bare a-InGaZnO₄ surface, surface Zn atom (bonded to 3 O, and to O of the adsorbate; 1.5 Å below the adsorbate-free surface's top heavy atom) beside reacted H2O2 (split into HO2 (on Zn) and H (on O)), coverage 0.86 per nm² by PBEsol ΔSCF on r²SCAN+rVV10 geometries (remark: its lab check passed, but had no case like this; one small patch, and a learned potential made the glass; other products may be lower) → Zn 2p3/2 CLS relative to the substrate component 0.14 eV
β-Si₃N₄(0001) surface with 6.0 NH₂ and 6.0 NH groups per nm², Zn atom (in C2H5Zn; bonded to C, and to 2 N of the surface) of the adsorbed product of the step N-H* + ZnEt2 → N-ZnEt* + C2H6, coverage 0.67 per nm² by HSE06 ΔSCF on r²SCAN+rVV10 geometries (remark: not checked against measurements; the product may have lower forms) → core-level Zn 2p3/2 binding-energy shift (relative to Zn bonded to 2 C in gaseous ZnEt2) -3.04 eV
hydroxylated w-ZnO(0001) with a bridging OH coverage of 5.6 nm⁻², surface Zn atom (bonded to 4 O; 1.3 Å below the adsorbate-free surface's top heavy atom; one of 3 alike) beside reacted GaMe3 (split into C2H6Ga (on O) and CH3 (on Zn)), coverage 0.92 per nm² by HSE06 ΔSCF on r²SCAN+rVV10 geometries (remark: its lab check passed, but had no case like this; the slab has an unscreened polarization field; the slab's own field lowers the top's lines by roughly 0.2 eV against the substrate's; other products may be lower) → Zn 2p3/2 CLS relative to the substrate component 0.70 eV
clean Cu(111), Zn atom (in ClZn; bonded to Cl, and to 3 Cu of the surface) of reacted ZnCl2 (split into ClZn (on Cu) and Cl (on Cu)), coverage 1.14 per nm² by RPBE ΔSCF on r²SCAN+rVV10 geometries (remark: not checked against measurements; other products may be lower) → ΔBE(Zn 2p3/2) vs. Zn bonded to 2 Cl in gas-phase ZnCl₂, after adding the work function Φ of the adsorbate-free surface -4.50 eV
α-cristobalite SiO2(101) with 4.9 single silanols per nm², Zn atom (in Cl3HfOZn; bonded to O, and to O of the surface) of the adsorbed product of the step Zn-O-H* + HfCl4 → Zn-O-HfCl3* + HCl (earlier: ZnMe2 binds at O-H and loses Me as CH4, then H2O replaces the grafted group's Me with OH, releasing CH4), coverage 0.61 per nm² by HSE06 ΔSCF on r²SCAN+rVV10 geometries (remark: not checked against measurements; the product may have lower forms) → core-level Zn 2p3/2 binding-energy shift (relative to Zn bonded to 2 C in gaseous ZnMe2) -0.34 eV
clean RuAl(110), Zn atom (in C2H5Zn; bonded to C, and to 2 Ru of the surface) of reacted ZnEt2 (split into C2H5Zn (on Ru) and C2H5 (on Ru)), coverage 1.00 per nm² by RPBE ΔSCF on r²SCAN+rVV10 geometries (remark: not checked against measurements; other products may be lower) → core-level Zn 2p3/2 binding-energy shift (relative to Zn bonded to 2 C in gaseous ZnEt2, after adding the adsorbate-free surface's work function) -2.82 eV
α-Al₂O₃ (0001) (hydroxylated, bridging OH: 15.3 nm⁻²), Zn atom (bonded to 2 Cl, and to 2 O of the surface) of intact adsorbed ZnCl2, coverage 0.73 per nm² by HSE06 ΔSCF on r²SCAN+rVV10 geometries (remark: not checked against measurements) → Zn 2p3/2 core-level shift with respect to Zn bound to 2 Cl atoms in gaseous ZnCl₂ -4.53 eV
bare monoclinic HfO2(-111), Zn atom (bonded to 2 C, and to 2 O of the surface) of intact adsorbed ZnEt2, coverage 0.76 per nm² by r²SCAN ΔSCF on r²SCAN+rVV10 geometries (remark: not checked against measurements) → core-level Zn 2p3/2 binding-energy shift (relative to Zn bonded to 2 C in gaseous ZnEt2) -2.03 eV, initial-state part of the Zn 2p3/2 shift (relative to Zn bonded to 2 C in gaseous ZnEt2) -0.66 eV, final-state (screening) part of the Zn 2p3/2 shift (relative to Zn bonded to 2 C in gaseous ZnEt2) -1.37 eV
clean NiAl(110), Zn atom (bonded to 2 C, and to 2 Al of the surface) of intact adsorbed ZnMe2, coverage 1.08 per nm² by r²SCAN ΔSCF on r²SCAN+rVV10 geometries (remark: not checked against measurements; at best metastable, as a reacted form is lower) → core-level Zn 2p3/2 binding-energy shift (relative to Zn bonded to 2 C in gaseous ZnMe2, after adding the adsorbate-free surface's work function) -2.67 eV, initial-state part of the Zn 2p3/2 shift (relative to Zn bonded to 2 C in gaseous ZnMe2, after adding the adsorbate-free surface's work function) 0.59 eV, final-state (screening) part of the Zn 2p3/2 shift (relative to Zn bonded to 2 C in gaseous ZnMe2, after adding the adsorbate-free surface's work function) -3.26 eV
gaseous zinc dichloride (ZnCl2), Zn atom (bonded to 2 Cl), isolated molecule by r²SCAN ΔSCF on r²SCAN+rVV10 geometries (remark: its lab check passed, but lacked some of these elements) → core-level Zn 2p3/2 binding-energy shift (relative to Zn bonded to 2 C in gaseous ZnMe2) 2.05 eV, initial-state part of the Zn 2p3/2 shift (relative to Zn bonded to 2 C in gaseous ZnMe2) 1.72 eV, final-state (screening) part of the Zn 2p3/2 shift (relative to Zn bonded to 2 C in gaseous ZnMe2) 0.33 eV
clean W(110), Zn atom (in C2H5Zn; bonded to C, and to 3 W of the surface) of reacted ZnEt2 (split into C2H5Zn (on W) and C2H5 (on W)), coverage 0.88 per nm² by PBEsol ΔSCF on r²SCAN+rVV10 geometries (remark: not checked against measurements; other products may be lower) → core-level Zn 2p3/2 binding-energy shift (relative to Zn bonded to 2 C in gaseous ZnEt2, after adding the adsorbate-free surface's work function) -2.46 eV
Mo(110), with half a layer of O in threefold hollows (2×1), Zn atom (in C2H5Zn; bonded to C, and to 3 Mo of the surface) of reacted ZnEt2 (split into C2H5Zn (on Mo) and C2H5 (on Mo)), coverage 0.89 per nm² by RPBE ΔSCF on r²SCAN+rVV10 geometries (remark: not checked against measurements; other products may be lower) → core-level Zn 2p3/2 binding-energy shift (relative to Zn bonded to 2 C in gaseous ZnEt2, after adding the adsorbate-free surface's work function) -1.98 eV